Computed values

DFT (r2SCAN) run on AuSnTb [P63mc] finished: reflectivity (450 nm) = 57 %, reflectivity (550 nm) = 57 %, reflectivity (633 nm) = 56 %, reflectivity (650 nm) = 56 %
DFT (r2SCAN) run on Al2Ga2Y [I4/mmm] finished: reflectivity (450 nm) = 57 %, reflectivity (550 nm) = 58 %, reflectivity (633 nm) = 62 %, reflectivity (650 nm) = 63 %
DFT (r2SCAN) run on Mn [Cmcm] finished: reflectivity (450 nm) = 42 %, reflectivity (550 nm) = 45 %, reflectivity (633 nm) = 40 %, reflectivity (650 nm) = 40 %
DFT (r2SCAN) run on Ca2NiPd3Sb4 [P-4m2] finished: reflectivity (450 nm) = 37 %, reflectivity (550 nm) = 38 %, reflectivity (633 nm) = 55 %, reflectivity (650 nm) = 57 %
DFT (r2SCAN) run on Ca2InRh4Sb3 [P-4m2] finished: reflectivity (450 nm) = 43 %, reflectivity (550 nm) = 53 %, reflectivity (633 nm) = 55 %, reflectivity (650 nm) = 57 %
DFT (r2SCAN) run on AuIn2La2 [C2/m] finished: reflectivity (450 nm) = 46 %, reflectivity (550 nm) = 53 %, reflectivity (633 nm) = 53 %, reflectivity (650 nm) = 53 %
DFT (r2SCAN) run on GaMgSr2 [P4/mmm] finished: reflectivity (450 nm) = 60 %, reflectivity (550 nm) = 63 %, reflectivity (633 nm) = 62 %, reflectivity (650 nm) = 63 %
DFT (r2SCAN) run on Al2Sc [P63/mmc] finished: reflectivity (450 nm) = 54 %, reflectivity (550 nm) = 62 %, reflectivity (633 nm) = 62 %, reflectivity (650 nm) = 61 %
DFT (r2SCAN) run on Co2TaZr [Amm2] finished: reflectivity (450 nm) = 55 %, reflectivity (550 nm) = 53 %, reflectivity (633 nm) = 57 %, reflectivity (650 nm) = 57 %
DFT (r2SCAN) run on HfZr2N [Cmc21] finished: reflectivity (450 nm) = 50 %, reflectivity (550 nm) = 55 %, reflectivity (633 nm) = 53 %, reflectivity (650 nm) = 53 %
DFT (r2SCAN) run on InMgPt2 [Pmm2] finished: reflectivity (450 nm) = 53 %, reflectivity (550 nm) = 61 %, reflectivity (633 nm) = 61 %, reflectivity (650 nm) = 61 %
DFT (r2SCAN) run on Mg2NiZr [P4mm] finished: reflectivity (450 nm) = 54 %, reflectivity (550 nm) = 47 %, reflectivity (633 nm) = 48 %, reflectivity (650 nm) = 48 %
r²SCAN+rVV10 run on CuNbS4Ta [P3m1] finished: reflectivity (450 nm) = 35 %, reflectivity (550 nm) = 35 %, reflectivity (633 nm) = 36 %, reflectivity (650 nm) = 36 %
DFT (r2SCAN) run on LaRu2Sn2B [P4/mmm] finished: reflectivity (450 nm) = 44 %, reflectivity (550 nm) = 39 %, reflectivity (633 nm) = 42 %, reflectivity (650 nm) = 42 %
DFT (r2SCAN) run on HoCuIn [P-62m] finished: reflectivity (450 nm) = 50 %, reflectivity (550 nm) = 55 %, reflectivity (633 nm) = 53 %, reflectivity (650 nm) = 55 %
r²SCAN+rVV10 run on GeTe3 [Pmm2] finished: reflectivity (450 nm) = 78 %, reflectivity (550 nm) = 70 %, reflectivity (633 nm) = 62 %, reflectivity (650 nm) = 63 %